Computed values

We ran PBEsol on r²SCAN+rVV10 geometries on a MgO/ZnO superlattice (rock salt, (110) orientation) (1/1 cation-plane stacking, stress-free, P4/mmm, pseudocubic a ≤ b) (remark: not checked against measurements) and found that its mean Born effective charge of Mg along a is 2.00 e, its mean Born effective charge of Mg along b is 2.00 e, its mean Born effective charge of Mg along c is 2.03 e, its mean Born effective charge of Zn along a is 2.36 e, its mean Born effective charge of Zn along b is 2.36 e and its mean Born effective charge of Zn along c is 2.35 e.